## (110) LaOBiTe₂ surface (P4/nmm), 8.5 Å thick film
HSE06 results
electron affinity: 3.90 eV

## MnPtSb (F-43m), (110) surface, 8.8 Å film
r2SCAN results
work function: 4.59 eV

## NbWMo₂S₈ (Pm), nanosheet, number of layers: 1
r2SCAN results
remark: doubtful: it includes the strain energy of another functional's geometry
formation energy: -1.02 eV per atom

## NaLiTaNbO₆ (C2), neutral Cuᵢ center, calculated in a cell of 30 atoms
r2SCAN results
calculated widest gap near the Fermi level: 2.088 eV
calculated gap between filled and empty levels: 0.000 eV